r2SCAN+U+V (U and V by linear response) gives Rb2NiPdF6 (R3m, rhombohedral) (element: Pd) a maximum atomic moment m_max within r²SCAN+U+V of 1.75 μ_B.

r2SCAN+U+V (U and V by linear response) gives CuFeCl4 (P-42c, tetragonal) (element: Fe) a maximum atomic moment m_max within r²SCAN+U+V of 3.95 μ_B.

r2SCAN+U+V (U and V by linear response) predicts that BiMnO2Br (P4mm, tetragonal) (element: Mn) has a maximum atomic moment m_max within r²SCAN+U+V of 4.20 μ_B.

r2SCAN+U+V (U and V by linear response) predicts that Mn3W2Br12 (C2/m) (element: W) has a maximum atomic moment m_max within r²SCAN+U+V of 4.61 μ_B.

r2SCAN+U+V (U and V by linear response) gives KLiCoS2 (P21/c, monoclinic) (element: Co) a maximum atomic moment m_max within r²SCAN+U+V of 2.56 μ_B.

r2SCAN+U+V (U and V by linear response) predicts that NiFe2F6 (C2/m, monoclinic) (element: Fe) has a maximum atomic moment m_max within r²SCAN+U+V of 3.48 μ_B.

r2SCAN+U+V (U and V by linear response) gives vanadium(III) oxyfluoride (P41212, tetragonal) (element: V) a maximum atomic moment m_max within r²SCAN+U+V of 1.54 μ_B.

r2SCAN+U+V (U and V by linear response) predicts that FeClF2 (P42/mnm, tetragonal) (element: Fe) has a maximum atomic moment m_max within r²SCAN+U+V of 4.04 μ_B.

r2SCAN+U+V (U and V by linear response) predicts that FeOCl (Pmmn) (element: Fe) has a maximum atomic moment m_max within r²SCAN+U+V of 3.95 μ_B.

r2SCAN+U+V (U and V by linear response) gives manganese dichloride (P-1, triclinic) (element: Mn) a maximum atomic moment m_max within r²SCAN+U+V of 4.59 μ_B.

r2SCAN+U+V (U and V by linear response) gives K2NiF5 (P4/mmm, tetragonal) (element: Ni) a maximum atomic moment m_max within r²SCAN+U+V of 0.99 μ_B.

r2SCAN+U+V (U and V by linear response) predicts that TcOF2 (Cc, monoclinic) (element: Tc) has a maximum atomic moment m_max within r²SCAN+U+V of 1.43 μ_B.

r2SCAN+U+V (U and V by linear response) predicts that CsMn2F6 (Imma, orthorhombic) (element: Mn) has a maximum atomic moment m_max within r²SCAN+U+V of 4.19 μ_B.

r2SCAN+U+V (U and V by linear response) gives mikasaite (ferric sulphate) (element: Fe) a maximum atomic moment m_max within r²SCAN+U+V of 4.13 μ_B.

r2SCAN+U+V (U and V by linear response) gives CoFe2F6 (P42/mnm) (element: Fe) a maximum atomic moment m_max within r²SCAN+U+V of 3.47 μ_B.

r2SCAN+U+V (U and V by linear response) predicts that perovskite rubidium copper trifluoride (I4/mcm, tetragonal) (element: Cu) has a maximum atomic moment m_max within r²SCAN+U+V of 0.80 μ_B.